DFT results

When the dissociation step *Mo(PF₃)₆ → *Mo(PF₃)₅ + *PF₃ on O/Mo(110) with 6.8 O atoms per nm² already on the surface (slab area 1.75 × 10⁻¹⁴ cm² per cell) is calculated with rev-vdW-DF2 (remark: this method missed its lab check on clean surfaces' barriers), the activation energy from the adsorbed reactant is 1.44 eV and the TS energy vs. gas-phase reactant is 0.85 eV.